Calculated properties

Σ19(116) grain boundary in Mo (structure 2) with vacancies at both the loose and the tight site | DFT-r2SCAN | per-defect segregation energy: -3.08 eV | grain-boundary energy γGB: 2.17 J/m^2 | excess volume Vex: 0.313 Å | RA: 0.8349 fΩ m²
oxygen on a monolayer of Ru on Pd on Ru(0001) at +3% strain | PET-MAD (a learned potential) | oxygen adsorption energy (θ = 1/4 ML): -4.28 eV | adsorption energy of oxygen on increasing the coverage from 1/4 to 1/2 ML: -3.73 eV | ΔE_ads(O, 1/2 → 1 ML): -2.86 eV | surface-normal vibrational wavenumber of O at 1/4 ML: 487 cm^-1
oxygen on a monolayer of Pt on Ir(111), after 3 L of O2 at 350 K | r2SCAN (VASP) | ΔE_ads for the last O atoms to adsorb: -0.727 eV | ⟨E_ads(O)⟩: -0.66 eV
B_Si at the a-Ti0.50Si0.50/Si contact (plane 3, site 1, 4 Si neighbours, sample 11) | r2SCAN (VASP, relaxed) | energy change on segregation from the bulk: -0.663 eV | n-SBH change: 0.290 eV | excess volume introduced by the dopant: -11.9 Å^3
oxygen adsorbed on +2%-strained Pt(111) after dosing 1000 L O2 at 250 K | kinetic Monte Carlo on the mean of r2SCAN and BEEF-vdW | O coverage: 0.25 ML
As_Si at the a-Pt0.50Si0.50/Si contact (plane 4, site 1, 4 Si neighbours, sample 3) | HSE06 with spin–orbit coupling | energy change on segregation from the bulk: -0.906 eV | n-SBH change: -1.01 eV
Σ7 twist (111) grain boundary in Cu with its roomy atom taken out, in a 2-fold cell | PET-MAD (a learned potential, grain ang: 18, relaxed ang: 13) | per-defect segregation energy: -0.479 eV | grain-boundary energy γGB: 0.498 J/m^2 | excess volume Vex: 0.204 Å
oxygen on a monolayer of Mg on Pt on Mo(110) at +5.8% strain | PET-MAD (a learned potential) | oxygen adsorption energy (θ = 1/4 ML): -5.86 eV | adsorption energy of oxygen on increasing the coverage from 1/4 to 1/2 ML: -5.72 eV | ΔE_ads(O, 1/2 → 1 ML): -4.32 eV | surface-normal vibrational wavenumber of O at 1/4 ML: 300 cm^-1
B substituting for Si on the film side of the a-Ti0.50(Si,Ge)0.50/Si0.5Ge0.5 contact (site 1, coordinated to 1 Ti, 3 Ge and 1 Si, sample 18) | DFT-r2SCAN | excess volume introduced by the dopant: -11.0 Å^3 | energy left over after taking out the dopant atom: 0.00059 eV | abs(ΔV) remaining after removal of the dopant: 0.13 Å^3
oxygen on Ru(0001), after 30 L of O2 at 200 K | kinetic Monte Carlo on PET-MAD (a learned potential) | O coverage: 0.90 ML
Al for Si in plane 1 (site 2, with 3 Ti and 4 Si as neighbours) at a contact of amorphous Ti0.62Si0.38 on Si, sample 2 | a tunnelling model on r2SCAN (VASP, relaxed) | common logarithm of the specific contact resistance ρc in Ω·cm²: -8.98
Sb for Ge in plane 5 (site 3, with 2 Ge and 2 Si as neighbours) at a contact of amorphous Ti0.50(Si,Ge)0.50 on Si0.5Ge0.5, sample 2 | r2SCAN (VASP, relaxed, k points: 4, spin orbit: False) | energy change on segregation from the bulk: -0.255 eV | n-SBH change: -0.679 eV | excess volume introduced by the dopant: 8.05 Å^3
Σ13 coincidence site lattice boundary on the (320) plane in iridium | LDA (CP2K, on a learned potential's structure) | RA: 0.3851 fΩ m²
O/Re(0001) (ε = -1%) | HSE06 (our DFT code, free layers: 2, k points: 12, layers: 4) | oxygen adsorption energy (θ = 1/4 ML): -3.66 eV | adsorption energy of oxygen on increasing the coverage from 1/4 to 1/2 ML: -3.48 eV | adsorption-induced work-function shift ΔΦ at θ = 1/4 ML: 0.08 eV
Σ17(530) Mo grain boundary doped interstitially with C at position 1 | r2SCAN (CP2K, on a learned potential's structure) | RA: 0.7652 fΩ m²
insertion reaction SiFCl + H3Ge–Cl → H3Ge–SiFCl–Cl | OrbMol (a learned potential, on PBE0 structures) | binding energy Eb of the complex: 22.39 kJ/mol | barrier to insertion: 43.50 kJ/mol | overall reaction energy: -163.96 kJ/mol
Σ = 5 (310) boundary in molybdenum containing sulfur in interstitial void 1 | r2SCAN (CP2K, on a learned potential's structure) | RA: 1.251 fΩ m²
O2 on Zr(0001) with 3/8 ML of preadsorbed O away from the pair | BEEF-vdW (Quantum ESPRESSO) (remark: may be unconverged) | work function before O2 adsorption: 4.29 eV
oxygen on Au(111) | HSE06 (our DFT code) | oxygen adsorption energy (θ = 1/4 ML): 0.421 eV | adsorption-induced work-function shift ΔΦ at θ = 1/4 ML: 0.61 eV
O/Pt(1 ML)/Ag(111) | PET-MAD (a learned potential) | oxygen adsorption energy (θ = 1/4 ML): -2.64 eV | adsorption energy of oxygen on increasing the coverage from 1/4 to 1/2 ML: -1.66 eV | ΔE_ads(O, 1/2 → 1 ML): -0.206 eV | surface-normal vibrational wavenumber of O at 1/4 ML: 361 cm^-1
(10-15) grain boundary in ruthenium with carbon filling interstices 1 and 2 and oxygen replacing the host atom at the crowded site | r2SCAN (our DFT code, on a learned potential's structure, mesh ang: 32) | per-defect segregation energy: -1.37 eV | grain-boundary energy γGB: -0.0384 J/m^2
Σ5(310) copper grain boundary with sulfur segregated to interstitial position 1 and the host atom at the spacious site removed | PET-MAD (a learned potential) | per-defect segregation energy: -0.616 eV | grain-boundary energy γGB: 0.91 J/m^2 | excess volume Vex: 1.37 Å
oxygen on a monolayer of Al on Ag on Al(111) at +2% strain | PET-MAD (a learned potential) | oxygen adsorption energy (θ = 1/4 ML): -5.34 eV | adsorption energy of oxygen on increasing the coverage from 1/4 to 1/2 ML: -5.88 eV | ΔE_ads(O, 1/2 → 1 ML): -6.54 eV | surface-normal vibrational wavenumber of O at 1/4 ML: 384 cm^-1
oxygen on -2.5%-strained Ni_ML/Os/Ru(0001) | PET-MAD (a learned potential) | oxygen adsorption energy (θ = 1/4 ML): -3.60 eV | adsorption energy of oxygen on increasing the coverage from 1/4 to 1/2 ML: -3.00 eV | ΔE_ads(O, 1/2 → 1 ML): -1.80 eV | surface-normal vibrational wavenumber of O at 1/4 ML: 462 cm^-1
O/Pd(1 ML)/Au(111) (3 L O2 dosed at 200 K) | kinetic Monte Carlo on BEEF-vdW (VASP) | O coverage: 0.056 ML
second structural variant of the Σ9(114) W boundary with Si segregated to the spacious substitutional site | r2SCAN (our DFT code, on a learned potential's structure) | RA: 1.692 fΩ m²
Ga_Si at the a-Ti0.50Si0.50/Si contact (plane 3, site 4, 4 Si neighbours, sample 14) | DFT-r2SCAN | excess volume introduced by the dopant: 1.14 Å^3 | energy left over after taking out the dopant atom: 0.00019 eV | abs(ΔV) remaining after removal of the dopant: 0.16 Å^3
O2 on a one-atom-thick Pt overlayer on Re(0001) (strained by -2%, no coadsorbates) | the mean of r2SCAN and BEEF-vdW | O2 dissociation barrier: 0.27 eV | O2 adsorption energy (dissociative): -1.14 eV | work function before O2 adsorption: 5.27 eV
a Σ9(114) grain boundary in Mo with S in hole 1 and C in hole 3 and S for its tight atom | PET-MAD (a learned potential) | per-defect segregation energy: -1.79 eV | excess volume Vex: 1.49 Å
one Ge atom moving from O to O past Zn (in place of Si⁴⁺) at the interface between (111) silicon and SiO2 (model A, Si-O-Si angles of 131° and 117° around site 8) | HSE06 (CP2K, on relaxed structures, mesh: 1, spin orbit: False) | energy of formation relative to the atom in the silicon crystal: -1.78 eV | migration barrier height ΔEm: 0.412 eV
insertion reaction Al(GeH3) + ClH2Si–Cl → ClH2Si–Al(GeH3)–Cl | CCSD(T) at the basis limit | binding energy Eb of the complex: 14.25 kJ/mol | barrier to insertion: 19.04 kJ/mol | overall reaction energy: -183.06 kJ/mol
O/Mo(1 ML)/W(110) (30 L O2 dosed at 400 K) | kinetic Monte Carlo on PET-MAD (a learned potential) | O coverage: 0.75 ML